Crystal & Symmetry & System & Method & Remark & Result \\
\hline
α-Al$_2$O$_3$ & - & La-Mg pair (La$_{\mathrm{Al}}$–Mg$_{\mathrm{Al}}$) & DFT-HSE06 & - & pairing energy for E$_F$ at the VBM (energy released on pairing) 0.35 eV; pairing energy for E$_F$ at midgap (energy released on pairing) 0.07 eV; pairing energy for E$_F$ at the CBM (energy released on pairing) 0.07 eV; pairing energy for neutral defects (energy released on pairing) 0.87 eV \\
cubic Y$_2$O$_3$ & - & vacancy-H pair (V$_{\mathrm{Y}}$–H$_{\mathrm{i}}$) & DFT-HSE06 & - & pairing energy for V$_{\mathrm{Y}}^{-3}$ + H$_{\mathrm{i}}^{+1}$ -> (V$_{\mathrm{Y}}$-H$_{\mathrm{i}}$)$^{-2}$ (energy released on pairing) 1.95 eV; pairing energy for V$_{\mathrm{Y}}^{-3}$ + H$_{\mathrm{i}}^{-1}$ -> (V$_{\mathrm{Y}}$-H$_{\mathrm{i}}$)$^{-4}$ (energy released on pairing) -0.91 eV \\
wurtzite GaN & - & Zn-Li pair (Zn$_{\mathrm{Ga}}$–Li$_{\mathrm{i}}$) & DFT-HSE06 & - & pairing energy for Zn$_{\mathrm{Ga}}^{-1}$ + Li$_{\mathrm{i}}^{+1}$ -> (Zn$_{\mathrm{Ga}}$-Li$_{\mathrm{i}}$)$^{0}$ (energy released on pairing) 0.74 eV \\
fluorite CaF$_2$ & - & La-vacancy pair (La$_{\mathrm{Ca}}$–V$_{\mathrm{Ca}}$) & PBE0 & the host may rearrange around La_Ca–v_Ca(+1); the host may rearrange around v_Ca(0) & pairing energy for La$_{\mathrm{Ca}}^{+1}$ + V$_{\mathrm{Ca}}^{0}$ -> (La$_{\mathrm{Ca}}$-V$_{\mathrm{Ca}}$)$^{+1}$ (energy released on pairing) 0.38 eV \\
c-In$_2$O$_3$ & - & Ge-Sn pair (Ge$_{\mathrm{In}}$–Sn$_{\mathrm{In}}$) & PBE0 & - & pairing energy for Ge$_{\mathrm{In}}^{+1}$ + Sn$_{\mathrm{In}}^{+1}$ -> (Ge$_{\mathrm{In}}$-Sn$_{\mathrm{In}}$)$^{+2}$ (energy released on pairing) -0.42 eV \\
HfSiO4 & I41/amd & F on O's site next to P on Si's site & PBE0 & the host may rearrange around F_O(-1) & pairing energy for F$_{\mathrm{O}}^{-1}$ + P$_{\mathrm{Si}}^{+1}$ -> (F$_{\mathrm{O}}$-P$_{\mathrm{Si}}$)$^{0}$ (energy released on pairing) 2.08 eV \\
zinc-blende InP & F$\bar{4}$3m & Cd-Mg pair (Cd$_{\mathrm{In}}$–Mg$_{\mathrm{In}}$) & DFT-HSE06 & the host may rearrange around Cd_In–Mg_In(0) & pairing energy for Cd$_{\mathrm{In}}^{-1}$ + Mg$_{\mathrm{In}}^{-1}$ + 2 h⁺ -> (Cd$_{\mathrm{In}}$-Mg$_{\mathrm{In}}$)$^{0}$ (energy released on pairing) 0.08 eV \\
β-Si3N4 & P63/m & C on Si's site next to Mg on Si's site & PBE0 & - & pairing energy for C$_{\mathrm{Si}}^{0}$ + Mg$_{\mathrm{Si}}^{0}$ -> (C$_{\mathrm{Si}}$-Mg$_{\mathrm{Si}}$)$^{0}$ (energy released on pairing) 2.76 eV; pairing energy for C$_{\mathrm{Si}}^{0}$ + Mg$_{\mathrm{Si}}^{-1}$ -> (C$_{\mathrm{Si}}$-Mg$_{\mathrm{Si}}$)$^{-1}$ (energy released on pairing) 1.24 eV; pairing energy for C$_{\mathrm{Si}}^{0}$ + Mg$_{\mathrm{Si}}^{-2}$ -> (C$_{\mathrm{Si}}$-Mg$_{\mathrm{Si}}$)$^{-2}$ (energy released on pairing) 0.46 eV \\